trigonal Te [P3_121]; GGA-PBEsol; bulk modulus: 37 GPa; vs measured: bulk modulus 24 GPa
trigonal Co2SiGe2 [P-3m1], in the Co2GaGe2 lattice; HSE; D(E) averaged from about 0.2 eV below to about 0.2 eV above E_F: 0.291 states/eV per atom
ceria (CeO2), ε_[001] = -1.5%, uniaxial; GGA-PBEsol; energy difference ΔE with respect to the unstrained lattice: 3.044 meV per atom; σ (uniaxial, tension positive): -4.663 GPa
CsSrH2F [P4/mmm]; DFT-LDA; calculated E_g: 2.21 eV
trigonal Ag2ZrF6 [P-31m]; r²SCAN; volume: 15.7 Å^3/atom
monoclinic Pb2Sn2Se2TeS [Cm], ε_[010] = +1.6%, uniaxial; GGA-PBEsol (remark: doubtful: this method may have relaxed the cell to another structure than the given one; without LO-TO splitting); highest-frequency Γ mode without LO–TO splitting: 166 cm^-1
Sc3Ni2Zn [P4/mmm], +2.4% biaxial strain in the (100) plane, other dimensions held; HSE (remark: without LO-TO splitting); highest-frequency Γ mode without LO–TO splitting: 253 cm^-1
tetragonal Sc2NbZn [P4/mmm], ε_biax = -3.6% in the (100) plane; r²SCAN; softest optical mode frequency at q = 0 (negative if unstable): 129.0 cm^-1